When CsMgAgTe2 (I-4m2) is calculated with LDA, the ΔH_f is -0.8 eV per atom. When calcium gold zinc germanide (CaAuZn2Ge) (I4mm, No. 107) is calculated with MACE-MPA-0 (machine-learned potential), the ΔH_f is -0.5 eV per atom. We ran r2SCAN+D3(BJ) on CaMgGe2Al (I-4m2) (remark: doubtful: it includes the strain energy of another functional's geometry) and found that its ΔH_f is -0.4 eV per atom. We ran r2SCAN+SOC on molybdenum titanium vanadium carbide (Mo3TiV2C6) (P3m1, No. 156) and found that its ΔH_f is -0.3 eV per atom. When CaPd2PSb (I4mm, No. 107) is calculated with PBEsol, the ΔH_f is -0.8 eV per atom. We ran MACE-MPA-0 (machine-learned potential) on cadmium gallium bismuth oxide (CdGa4Bi4O) (R3m, No. 160) and found that its ΔH_f is -0.2 eV per atom. When tantalum vanadium nitride (TaVN2) (Pmn2_1, No. 31) is calculated with LAK (remark: doubtful: it includes the strain energy of another functional's geometry), the ΔH_f is -0.9 eV per atom. When the Au-Ag-Sn compound Au2AgSn2 (P-3m1, No. 164) is calculated with PBEsol, the ΔH_f is -0.1 eV per atom. We ran LDA on In5P3As2 (R3m) and found that its ΔH_f is -0.2 eV per atom. When Si2GeSn (P-4m2) is calculated with LDA, the ΔH_f is 0.1 eV per atom. When zirconium indium antimonide (ZrInSb2) (Amm2, No. 38) is calculated with HSE06 (remark: doubtful: it includes the strain energy of another functional's geometry), the ΔH_f is -0.4 eV per atom. When iridium tungsten oxide (IrWO4) (I4_1md, No. 109) is calculated with HSE06, the ΔH_f is -1.4 eV per atom.